Calculated properties

compound  symmetry  system  method  remark  ionization energy [eV]
SrAu2SiSe4  I222  (010) surface, 15.4 Å film  PBEsol  -  4.96
CsZnInP2  C2/m  (010) surface, 4.2 Å film  LDA  -  3.98
(100) ordered GaP$_{0.6}$Sb$_{0.4}$ surface  Imm2, #44  8.1 Å film  r²SCAN+D3(BJ)  -  5.20
hafnium pentatelluride (HfTe$_{5}$)  Cm, #8  two-dimensional (2D) nanosheet, 1 layer  HSE06+D3  -  5.02
NaRaIrH6  F-43m  (110) surface, 5.6 Å film  HLE17  -  5.57
silver fluoride (AgF)  P6$_{3}$/mmc, #194  (10$\bar{1}$0) facet, 10.6 Å film  HSE06  -  6.17
MgHgS2  Pna21  (100) surface, 7.1 Å film  TASK  -  6.33
Li2CaAg2As2  R-3m  (10-11) surface, 11.2 Å film  GAM  -  3.45
(111) Ba$_{2}$MgH$_{6}$ surface  Fm$\bar{3}$m, #225  9.2 Å film  TASK  -  4.04
(100) ordered Mg$_{0.2}$Cd$_{0.8}$O surface  I$\bar{4}$, #82  3.9 Å film  HSE03  -  6.38
Rb4SSe  P4/mmm  (101) surface, 13.5 Å film  r²SCAN+D3(BJ)  -  3.06
RbCoBiCl6  P312  (11-20) surface, 6.7 Å film  r²SCAN+rVV10  -  6.56
(100) YSc$_{2}$N$_{3}$ surface  Cmcm, #63  17.1 Å film  TASK  -  3.09
MgMn2O8  -  Re substituting for Mn in a sheet, 1 in 6  HISS  doubtful  10.17
(010) Bi$_{2}$SSe$_{2}$ surface  Pnma, #62  8.1 Å film  HSE12  -  6.20
(11$\bar{2}$0) Ga$_{4}$BAs$_{3}$Sb$_{2}$ surface  R3m, #160  4.0 Å film  HISS  -  5.75